Computed values

Formula  Symmetry  Case  Theory  Remark  Result
Cs2SrF4  I4/mmm, No. 139  ε_biax = +1% in the (001) plane, all other strains zero  HISS+SOC  without LO-TO splitting  highest phonon wavenumber at q = 0 (without LO–TO splitting) 340 cm⁻¹
L21 TaCo2Al  -  ε_biax = -2.25% in the (001) plane, all other strains zero  GGA-PBEsol  -  lowest ω_opt(Γ) (< 0 if imaginary) 213.7 cm⁻¹
HfMo5  P4/mmm, No. 123  -  PET-MAD-S 1.6 (machine-learned potential)  -  ΔEf -0.1 eV atom⁻¹
RaAlInBr6  R3, No. 146  -  r2SCAN+D3(BJ)  -  effective mass of electrons 1.12 m₀
Li2BeSi  F-43m, No. 216  -  PET-OMAD-S (machine-learned potential)  -  cell volume per atom 12 Å³ per atom
RbNa2P  R-3m, No. 166  -  SevenNet-0 (machine-learned potential)  doubtful: it relaxed to a cell whose proportions differ from the given one's by over 8%  VRH shear modulus G 6.76 GPa; VRH Young's modulus 16.67 GPa; second-order elastic constant C11 38.04 GPa; second-order elastic constant C12 9.75 GPa; second-order elastic constant C13 -0.60 GPa; second-order elastic constant C33 14.84 GPa
TiTaGe  Pmmn  -  PET-OMAD-S (machine-learned potential)  -  compression modulus 149 GPa
ScAlB2N4  Pm  -  r2SCAN meta-GGA  -  average distance from the Sc site to its 4 nearest neighbors 2.045 Å